Q: What does PBEsol + a wind-force scattering model give for the jump of one host Al atom into a neighboring Al vacancy in RuAl (Pm-3m) (2.98 Å jump with fractional vector 1, 0, 0) (remark: the same calculation in r2SCAN missed its lab check; not relaxed in its magnetic state; its sign is often wrong in transition metals)?
A: The K (= Z*_w·ρ, j ∥ jump direction, negative along the electron flow) is 103 μΩ cm.

Q: What does RPBE + a wind-force scattering model give for the hop of a host Si atom into an adjacent Si vacancy in orthorhombic lutetium monosilicide (Cmcm, No. 63) (jump vector (0, 0, -1) in fractional coordinates, jump length 3.75 Å) (remark: the same calculation in r2SCAN missed its lab check; its sign is often wrong in transition metals)?
A: The K (= Z*_w·ρ, j ∥ jump direction, negative along the electron flow) is -125 μΩ cm.

Q: What does r²SCAN + a wind-force scattering model give for the vacancy-mediated jump of one Ta solute atom into an adjacent vacant Al site in cubic aluminum (Fm-3m, No. 225) (jump vector (0, 0.5, 0.5) in fractional coordinates, jump length 2.83 Å) (remark: this method missed its lab check)?
A: The K (= Z*_w·ρ, j ∥ jump direction, negative along the electron flow) is -1132 μΩ cm.

Q: What does PBEsol + a wind-force scattering model give for the jump of one solute Zn atom into a neighboring Au vacancy in Au (Fm-3m) (2.92 Å jump with fractional vector 0, 0.5, 0.5) (remark: the same calculation in r2SCAN missed its lab check)?
A: The K (= Z*_w·ρ, j ∥ jump direction, negative along the electron flow) is -65 μΩ cm.

Q: What does LAK + a wind-force scattering model give for the vacancy-mediated jump of one Rh solute atom into an adjacent vacant Mo site in cubic molybdenum (Im-3m, No. 229) (jump vector (0.5, 0.5, 0.5) in fractional coordinates, jump length 2.73 Å) (remark: the same calculation in r2SCAN missed its lab check; its sign is often wrong in transition metals)?
A: The K (= Z*_w·ρ, j ∥ jump direction, negative along the electron flow) is -247 μΩ cm.

Q: What does RPBE + a wind-force scattering model give for the vacancy-mediated jump of one Mn solute atom into an adjacent vacant Ru site in hexagonal ruthenium metal (P63/mmc, No. 194) (jump vector (1, 1, 0) in fractional coordinates, jump length 2.7 Å) (remark: the same calculation in r2SCAN missed its lab check; the calculated sign isn't robust; its sign is often wrong in transition metals)?
A: The K (= Z*_w·ρ, j ∥ jump direction, negative along the electron flow) is 17 μΩ cm.

Task: estimate the r²SCAN + a wind-force scattering model result for the jump of one host Al atom into a neighboring Al vacancy in Al3Ta (I4/mmm) (2.86 Å jump with fractional vector 0, -0.5, 0.25, from the 2b Al site to the 4d Al site, D022 structure) (remark: this method missed its lab check; may be far off, as the crystal has few carriers; the calculated sign isn't robust; its sign is often wrong in transition metals).
Answer: K (= Z*_w·ρ, j ∥ jump direction, negative along the electron flow) -24 μΩ cm, K (= ρ·Z_wind, j ∥ c, negative along the electron flow) -7 μΩ cm and electron-wind parameter K, effective wind charge number multiplied by resistivity, current in the basal plane perpendicular to c (negative sign: push along the electron flow) -44 μΩ cm

Task: estimate the RPBE + a wind-force scattering model result for the hop of a host Sc atom into an adjacent Sc vacancy in cubic Al2Sc (Fd-3m, No. 227) (jump vector (0.25, 0.25, 0.25) in fractional coordinates, jump length 3.27 Å) (remark: the same calculation in r2SCAN missed its lab check; its sign is often wrong in transition metals).
Answer: K (= Z*_w·ρ, j ∥ jump direction, negative along the electron flow) -308 μΩ cm

Q: What does PBEsol + a wind-force scattering model give for the vacancy-mediated jump of one Re solute atom into an adjacent vacant Ag site in cubic elemental silver (Fm-3m, No. 225) (jump vector (0, 0.5, 0.5) in fractional coordinates, jump length 2.9 Å) (remark: the same calculation in r2SCAN missed its lab check; the functionals differ widely; not relaxed in its magnetic state)?
A: The K (= Z*_w·ρ, j ∥ jump direction, negative along the electron flow) is -809 μΩ cm.

Q: What does LAK + a wind-force scattering model give for the hop of a host Si atom into an adjacent Si vacancy in tetragonal pentamolybdenum trisilicide (I4/mcm, No. 140) (3.79 Å hop from 8h to 4a on the Si sublattice, fractional displacement (-0.17, -0.33, 0.25)) (remark: the same calculation in r2SCAN missed its lab check; its sign is often wrong in transition metals)?
A: The K (= Z*_w·ρ, j ∥ jump direction, negative along the electron flow) is 114 μΩ cm.

Q: What does LAK + a wind-force scattering model give for the hop of a host Rh atom into an adjacent Rh vacancy in cubic metallic rhodium (Fm-3m, No. 225) (jump vector (0, 0.5, 0.5) in fractional coordinates, jump length 2.69 Å) (remark: the same calculation in r2SCAN missed its lab check; the calculated sign isn't robust; its sign is often wrong in transition metals)?
A: The K (= Z*_w·ρ, j ∥ jump direction, negative along the electron flow) is -24 μΩ cm.

Q: What does PBEsol + a wind-force scattering model give for the hop of a host Si atom into an adjacent Si vacancy in orthorhombic titanium monosilicide (Pnma, No. 62) (jump vector (0.5, 0, -0.21) in fractional coordinates, jump length 3.42 Å) (remark: the same calculation in r2SCAN missed its lab check; may be far off, as the crystal has few carriers; its sign is often wrong in transition metals)?
A: The K (= Z*_w·ρ, j ∥ jump direction, negative along the electron flow) is 87 μΩ cm.

Q: What does RPBE + a wind-force scattering model give for the hop of a host Al atom into an adjacent Al vacancy in cubic PdAl (P213, No. 198) (jump vector (-0.19, 0.31, 0.5) in fractional coordinates, jump length 3.01 Å) (remark: the same calculation in r2SCAN missed its lab check; its sign is often wrong in transition metals)?
A: The K (= Z*_w·ρ, j ∥ jump direction, negative along the electron flow) is -85 μΩ cm.

Q: What does LAK + a wind-force scattering model give for the jump of one solute Rh atom into a neighboring Nb vacancy in Nb (Im-3m) (2.86 Å jump with fractional vector 0.5, 0.5, 0.5) (remark: the same calculation in r2SCAN missed its lab check; its sign is often wrong in transition metals)?
A: The K (= Z*_w·ρ, j ∥ jump direction, negative along the electron flow) is 94 μΩ cm.

Q: What does RPBE + a wind-force scattering model give for the hop of a host Ir atom into an adjacent Ir vacancy in orthorhombic iridium monosilicide (Pnma, No. 62) (jump vector (-0.5, 0, 0.09) in fractional coordinates, jump length 2.83 Å) (remark: the same calculation in r2SCAN missed its lab check; the crystal distorts easily, so it may depend on the cell; may depend on the cell's size; another atom leaves its site on the way; its sign is often wrong in transition metals)?
A: The K (= Z*_w·ρ, j ∥ jump direction, negative along the electron flow) is -320 μΩ cm.

Q: What does PBEsol + a wind-force scattering model give for the hop of a host Zr atom into an adjacent Zr vacancy in orthorhombic zirconium monosilicide (Cmcm, No. 63) (jump vector (0, 0.29, -0.5) in fractional coordinates, jump length 3.44 Å) (remark: the same calculation in r2SCAN missed its lab check; the calculated sign isn't robust; its sign is often wrong in transition metals)?
A: The K (= Z*_w·ρ, j ∥ jump direction, negative along the electron flow) is -2 μΩ cm.

Task: estimate the LAK + a wind-force scattering model result for the jump of one solute Rh atom into a neighboring Ir vacancy in Ir (Fm-3m) (2.72 Å jump with fractional vector 0, 0.5, 0.5) (remark: the same calculation in r2SCAN missed its lab check; the calculated sign isn't robust; its sign is often wrong in transition metals).
Answer: K (= Z*_w·ρ, j ∥ jump direction, negative along the electron flow) -5 μΩ cm

Task: estimate the LAK + a wind-force scattering model result for the vacancy-mediated jump of one Nb solute atom into an adjacent vacant Cu site in cubic copper (Fm-3m, No. 225) (jump vector (0, 0.5, 0.5) in fractional coordinates, jump length 2.53 Å) (remark: the same calculation in r2SCAN missed its lab check; may depend on the cell's size).
Answer: K (= Z*_w·ρ, j ∥ jump direction, negative along the electron flow) -688 μΩ cm

Task: estimate the PBEsol + a wind-force scattering model result for the hop of a host Pt atom into an adjacent Pt vacancy in orthorhombic platinum silicide (Pnma, No. 62) (jump vector (0.01, -0.5, -0.38) in fractional coordinates, jump length 2.9 Å) (remark: the same calculation in r2SCAN missed its lab check; the crystal distorts easily, so it may depend on the cell; its sign is often wrong in transition metals).
Answer: K (= Z*_w·ρ, j ∥ jump direction, negative along the electron flow) -282 μΩ cm, K (= Z*_w·ρ, I ∥ b, negative along the electron flow) -454 μΩ cm and K (= ρ·Z_wind, j ∥ c, negative along the electron flow) -172 μΩ cm

Q: What does r²SCAN + a wind-force scattering model give for the jump of one host Li atom into a neighboring Li vacancy in Al3Li (Pm-3m) (4 Å jump with fractional vector 1, 0, 0) (remark: this method missed its lab check; the calculated sign isn't robust)?
A: The K (= Z*_w·ρ, j ∥ jump direction, negative along the electron flow) is -15 μΩ cm.

Q: What does RPBE + a wind-force scattering model give for the hop of a host Zr atom into an adjacent Zr vacancy in orthorhombic ZrAl (Cmcm, No. 63) (jump vector (0, 0, 1) in fractional coordinates, jump length 4.27 Å) (remark: the same calculation in r2SCAN missed its lab check; may depend on the cell's size; its sign is often wrong in transition metals)?
A: The K (= Z*_w·ρ, j ∥ jump direction, negative along the electron flow) is -363 μΩ cm.

Q: What does PBEsol + a wind-force scattering model give for the vacancy-mediated jump of one Re solute atom into an adjacent vacant W site in cubic tungsten (Im-3m, No. 229) (jump vector (0.5, 0.5, 0.5) in fractional coordinates, jump length 2.74 Å) (remark: the same calculation in r2SCAN missed its lab check; the calculated sign isn't robust; its sign is often wrong in transition metals)?
A: The K (= Z*_w·ρ, j ∥ jump direction, negative along the electron flow) is -1 μΩ cm.

Task: estimate the r²SCAN + a wind-force scattering model result for the jump of one solute Hf atom into a neighboring Ta vacancy in Ta (Im-3m) (2.86 Å jump with fractional vector 0.5, 0.5, 0.5) (remark: this method missed its lab check; its sign is often wrong in transition metals).
Answer: K (= Z*_w·ρ, j ∥ jump direction, negative along the electron flow) 66 μΩ cm

Q: What does PBEsol + a wind-force scattering model give for the hop of a host Si atom into an adjacent Si vacancy in tetragonal tungsten disilicide (I4/mmm, No. 139) (jump vector (0, 0, 0.33) in fractional coordinates, jump length 2.58 Å) (remark: the same calculation in r2SCAN missed its lab check; the scattering model may not suit this case; its sign is often wrong in transition metals)?
A: The K (= Z*_w·ρ, j ∥ jump direction, negative along the electron flow) is 51 μΩ cm.